DFT results

## Sc₄AsBi₃ (Cmmm), V_Bi⁰ defect (site 2 of 2), periodic cell with 32 atoms
PBEsol results
electronic DOS in a window of about ±0.4 eV centered on the Fermi energy: 0.362 states/eV per atom

## BaSrMn₂F₁₂ (R3̄m)
RS-DDH results
calculated energy band gap: 6.9 eV

## YRu₆As₄ (P6̄m2), Si_As defect (9-fold site), 1 of 12 replaced
r2SCAN results
electronic DOS in a window of about ±0.4 eV centered on the Fermi energy: 0.546 states/eV per atom

## IrCo (R3m), Ru_Co defect (site 4 of 4), dopant: Ru, 25%
PBEsol results
remark: not the ground state
electronic DOS in a window of about ±0.4 eV centered on the Fermi energy: 1.121 states/eV per atom
spin polarization ratio near the Fermi energy: -19.45 %
M_tot per cell: 4.766 Bohr magnetons
maximum site-projected spin moment: 1.657 Bohr magnetons